We ran DD-RSH-CAM on Re at the W position in 2H-tungsten diselenide (P6_3/mmc) and found that its d_min(Re–Se), q = +1 is 2.50 Å, its off-center distance of the Re dopant, charge state +1 is 0.00 Å, its d_min(Re–Se), q = 0 is 2.47 Å, its off-center distance of the Re dopant, charge state 0 is 0.17 Å, its d_min(Re–Se), q = -1 is 2.44 Å and its off-center distance of the Re dopant, charge state -1 is 0.32 Å.